Simulation summary

1. non-crystalline In-Ga oxide of metal composition In:Ga = 1:5, O atom (bonded to 2 In and 1 Ga at 1.90 to 2.21 Å), pristine structure from quench run 5: LAK on r2SCAN geometries (remark: such values missed their lab check; a learned potential made the glass; the sign means little, as η is near 1) ¹⁷O NMR quadrupolar coupling parameter C_Q 4.98 MHz
2. amorphous In-Ga-Zn oxide (In:Ga:Zn = 2:1:3), O atom (bonded to 3 In and 1 Zn; 3.64 Å from the defect) at an O vacancy (charge +2; the missing O was bonded to 3 In and 1 Zn; nearest metals In at 2.2 Å, Zn at 2.4 Å, In at 2.4 Å, In at 2.5 Å and Zn at 2.8 Å): LAK on r2SCAN geometries (remark: such values missed their lab check; a learned potential made the glass) ¹⁷O NMR quadrupolar coupling parameter C_Q 2.71 MHz
3. amorphous In-Ga-Zn oxide (In:Ga:Zn = 5:1:6), O atom (bonded to 1 In, 1 Ga and 2 Zn at 1.89 to 2.27 Å), defect-free, quenched sample 6: r2SCAN with semicore states (remark: such values missed their lab check; a learned potential made the glass) ¹⁷O NMR quadrupolar coupling parameter C_Q -2.71 MHz
4. non-crystalline Ga-Zn oxide of metal composition Ga:Zn = 2:1, O atom (bonded to 2 Ga and 1 Zn; 3.41 Å from the defect) at an O vacancy (charge +2; the missing O was bonded to 2 Ga and 1 Zn; nearest metals Zn at 1.7 Å, Ga at 2.2 Å, Ga at 2.6 Å, Ga at 3.1 Å and Zn at 3.1 Å): r2SCAN (remark: such values missed their lab check; a learned potential made the glass; includes a lasting rearrangement of the glass) ¹⁷O NMR quadrupolar coupling parameter C_Q 5.29 MHz, asymmetry ηQ of the quadrupole coupling tensor 0.52
5. non-crystalline Ga-Zn oxide of metal composition Ga:Zn = 1:1, O atom (bonded to 1 Ga and 2 Zn; to 1 Ga and 3 Zn without the defect; 2.36 Å from the defect) at interstitial H (charge +1; as a hydroxyl; nearest metals Ga at 2.4 Å, Zn at 2.6 Å, Ga at 2.7 Å, Zn at 2.9 Å and Ga at 3.1 Å): HSE06 on r2SCAN geometries (remark: such values missed their lab check; a learned potential made the glass) ¹⁷O NMR quadrupolar coupling parameter C_Q 5.00 MHz
6. amorphous 1:3:6 indium-gallium-zinc oxide, O atom (bonded to 1 Ga and 3 Zn; 3.18 Å from the defect) at interstitial H (charge -1; as a hydroxyl; nearest metals Zn at 2.6 Å, Zn at 2.6 Å, Zn at 2.6 Å, Ga at 2.7 Å and Zn at 2.7 Å): r2SCAN (remark: such values missed their lab check; a learned potential made the glass; metals trap two of the electrons, and in HSE06 such forms are almost never as stable as charge +1; includes a lasting rearrangement of the glass; the sign means little, as η is near 1) ¹⁷O NMR quadrupolar coupling parameter C_Q 3.61 MHz, asymmetry ηQ of the quadrupole coupling tensor 0.90
7. non-crystalline Ga-Zn oxide of metal composition Ga:Zn = 5:1, O atom (bonded to 3 Ga; 2.45 Å from the defect) at an O vacancy with one H 4.0 Å away (charge +1; as H on metal; the missing O was bonded to 3 Ga; the metals nearest to the vacant site are Ga at 1.7 Å, Ga at 2.1 Å, Ga at 2.4 Å, Ga at 3.0 Å and Ga at 3.4 Å): LAK on r2SCAN geometries (remark: such values missed their lab check; a learned potential made the glass; includes a lasting rearrangement of the glass) ¹⁷O NMR quadrupolar coupling parameter C_Q 4.62 MHz
8. amorphous 3:2:1 indium-gallium-zinc oxide, O atom (of a hydroxyl; neighbours Ga at 1.88 Å (which has 4 O), Zn at 2.07 Å (5 O); H at 0.969 Å; 0.97 Å from the defect) at interstitial H (charge +1; as a hydroxyl; nearest metals Ga at 2.4 Å, Zn at 2.5 Å, Ga at 2.8 Å, Zn at 2.9 Å and Ga at 3.1 Å): HSE06 on r2SCAN geometries (remark: such values missed their lab check; a learned potential made the glass; the sign means little, as η is near 1) ¹⁷O NMR quadrupolar coupling parameter C_Q -6.55 MHz, asymmetry ηQ of the quadrupole coupling tensor 0.94
9. non-crystalline In-Ga oxide of metal composition In:Ga = 2:1, O atom (bonded to 4 In; 2.90 Å from the defect) at an O vacancy (charge +2; the missing O was bonded to 3 In; nearest metals In at 1.8 Å, In at 2.1 Å, In at 2.5 Å, In at 3.3 Å and Ga at 3.3 Å): HSE06 on r2SCAN geometries (remark: such values missed their lab check; a learned potential made the glass; includes a lasting rearrangement of the glass; the sign means little, as η is near 1) ¹⁷O NMR quadrupolar coupling parameter C_Q 1.60 MHz
10. non-crystalline In-Zn oxide of metal composition In:Zn = 5:1, O atom (bonded to 3 In and 1 Zn at 1.92 to 2.44 Å), pristine structure from quench run 7: LAK on r2SCAN geometries (remark: such values missed their lab check; a learned potential made the glass) ¹⁷O NMR quadrupolar coupling parameter C_Q 2.68 MHz
11. amorphous In-Ga oxide (In:Ga = 1:2), O atom (bonded to 2 In and 2 Ga; 3.34 Å from the defect) at interstitial H (charge -1; as a hydroxyl; nearest metals Ga at 2.3 Å, In at 2.5 Å, In at 2.5 Å, In at 2.8 Å and Ga at 3.1 Å): LAK on r2SCAN geometries (remark: such values missed their lab check; a learned potential made the glass; metals trap two of the electrons, and in HSE06 such forms are almost never as stable as charge +1; includes a lasting rearrangement of the glass; the sign means little, as η is near 1) ¹⁷O NMR quadrupolar coupling parameter C_Q -1.90 MHz
12. amorphous InGaZnO4 of low density (4.75 g/cm³), O atom (bonded to 3 In; 2.38 Å from the defect) at an O vacancy holding one H (charge -1; as H on metal; the missing O was bonded to 3 In; nearest metals In at 1.7 Å, In at 1.7 Å, In at 2.2 Å, Zn at 3.1 Å and Zn at 3.3 Å): HSE06 on r2SCAN geometries (remark: such values missed their lab check; a learned potential made the glass; it may ionize in a larger cell; metals trap two of the electrons, and in HSE06 such forms are almost never as stable as charge +1) ¹⁷O NMR quadrupolar coupling parameter C_Q 3.84 MHz
13. non-crystalline Ga-Zn oxide of metal composition Ga:Zn = 1:5, O atom (bonded to 1 Ga and 3 Zn; 2.78 Å from the defect) (the higher in coupling of 2 such) at an O vacancy holding one H (charge -1; as H on metal; the missing O was bonded to 2 Ga and 1 Zn; nearest metals Ga at 1.6 Å, Zn at 2.0 Å, Ga at 2.9 Å, Zn at 3.0 Å and Zn at 3.3 Å): HSE06 on r2SCAN geometries (remark: such values missed their lab check; a learned potential made the glass; metals trap two of the electrons, and in HSE06 such forms are almost never as stable as charge +1) ¹⁷O NMR quadrupolar coupling parameter C_Q 2.98 MHz
14. non-crystalline In-Zn oxide of metal composition In:Zn = 2:1, O atom (bonded to 2 In and 1 Zn; to 2 In and 2 Zn without the defect; 3.46 Å from the defect) at interstitial H (charge -1; as a hydroxyl; nearest metals Zn at 2.4 Å, In at 2.5 Å, Zn at 2.6 Å, In at 2.8 Å and In at 3.1 Å): r2SCAN (remark: such values missed their lab check; a learned potential made the glass; metals trap two of the electrons, and in HSE06 such forms are almost never as stable as charge +1; includes a lasting rearrangement of the glass) ¹⁷O NMR quadrupolar coupling parameter C_Q 3.94 MHz, asymmetry ηQ of the quadrupole coupling tensor 0.32
15. amorphous In-Ga-Zn oxide (In:Ga:Zn = 3:1:1), O atom (bonded to 2 In and 2 Zn at 1.99 to 2.14 Å), defect-free, quenched sample 7: LAK on r2SCAN geometries (remark: such values missed their lab check; a learned potential made the glass; the sign means little, as η is near 1) ¹⁷O NMR quadrupolar coupling parameter C_Q 2.35 MHz
16. amorphous 1:4:1 indium-gallium-zinc oxide, O atom (bonded to 3 Ga; 2.47 Å from the defect) at interstitial H (charge -1; as H on metal; nearest metals Ga at 1.7 Å, Zn at 1.9 Å, Ga at 2.5 Å, Ga at 2.6 Å and Ga at 3.2 Å): LAK on r2SCAN geometries (remark: such values missed their lab check; a learned potential made the glass; usually not the lowest form at this charge) ¹⁷O NMR quadrupolar coupling parameter C_Q -4.65 MHz
17. amorphous 5:1:3 indium-gallium-zinc oxide, O atom (bonded to 3 In and 1 Zn; 3.30 Å from the defect) at an O vacancy with one H 3.0 Å away (charge -1; as H on metal; the missing O was bonded to 1 Ga and 2 Zn; the metals nearest to the vacant site are Ga at 1.6 Å, Zn at 1.7 Å, Zn at 2.0 Å, Zn at 3.0 Å and Zn at 3.2 Å): r2SCAN (remark: such values missed their lab check; a learned potential made the glass; it may ionize in a larger cell; metals trap two of the electrons, and in HSE06 such forms are almost never as stable as charge +1) ¹⁷O NMR quadrupolar coupling parameter C_Q 1.70 MHz, asymmetry ηQ of the quadrupole coupling tensor 0.59
18. amorphous 2:3:1 indium-gallium-zinc oxide, O atom (bonded to 2 Ga and 1 Zn; 2.65 Å from the defect) at an O vacancy (charge +2; the missing O was bonded to 1 In and 2 Ga; nearest metals Ga at 1.9 Å, In at 2.0 Å, Ga at 2.2 Å, In at 2.9 Å and Ga at 3.6 Å): r2SCAN (remark: such values missed their lab check; a learned potential made the glass; includes a lasting rearrangement of the glass) ¹⁷O NMR quadrupolar coupling parameter C_Q 5.60 MHz, asymmetry ηQ of the quadrupole coupling tensor 0.81
19. amorphous In-Zn oxide (In:Zn = 1:5), O atom (bonded to 4 Zn; 2.59 Å from the defect) at an O vacancy holding one H (charge -1; as H on metal; the missing O was bonded to 4 Zn; nearest metals Zn at 1.7 Å, Zn at 1.8 Å, Zn at 1.9 Å, Zn at 2.1 Å and Zn at 3.2 Å): HSE06 on r2SCAN geometries (remark: such values missed their lab check; a learned potential made the glass; it may ionize in a larger cell; metals trap two of the electrons, and in HSE06 such forms are almost never as stable as charge +1; the sign means little, as η is near 1) ¹⁷O NMR quadrupolar coupling parameter C_Q -2.34 MHz
20. am-Ga2O3, O atom (bonded to 4 Ga at 1.84 to 2.22 Å), pristine structure from quench run 8: LAK on r2SCAN geometries (remark: such values missed their lab check; a learned potential made the glass) ¹⁷O NMR quadrupolar coupling parameter C_Q -3.18 MHz
21. non-crystalline Ga-Zn oxide of metal composition Ga:Zn = 1:2, O atom (bonded to 1 Ga and 2 Zn; to 1 Ga and 3 Zn without the defect; 3.71 Å from the defect) at an O vacancy (charge +2; the missing O was bonded to 3 Zn; nearest metals Zn at 1.8 Å, Zn at 1.9 Å, Ga at 3.0 Å, Ga at 3.1 Å and Ga at 3.2 Å): HSE06 on r2SCAN geometries (remark: such values missed their lab check; a learned potential made the glass; includes a lasting rearrangement of the glass; the sign means little, as η is near 1) ¹⁷O NMR quadrupolar coupling parameter C_Q 3.65 MHz
22. amorphous In-Zn oxide (In:Zn = 1:2), O atom (bonded to 1 In and 3 Zn; 3.26 Å from the defect) at an O vacancy (charge 0; the missing O was bonded to 2 In and 1 Zn; nearest metals Zn at 1.6 Å, In at 1.7 Å, In at 1.8 Å, In at 3.3 Å and Zn at 3.6 Å): HSE06 on r2SCAN geometries (remark: such values missed their lab check; a learned potential made the glass) ¹⁷O NMR quadrupolar coupling parameter C_Q -3.10 MHz